DFT results

Q: What does phonons alone in r²SCAN, at 300 K give for tetragonal Rh₄SrSi₃ (P4/mmm, tetragonal)?
A: The electronic mean free path ℓ at room temperature is 11.2 nm.

Q: What does phonons alone in r²SCAN, at 300 K give for cubic Ti₂C?
A: The electronic mean free path ℓ at room temperature is 9.5 nm and the electron-phonon resistivity ρ_e-ph at room temperature is 27.22 μΩ cm.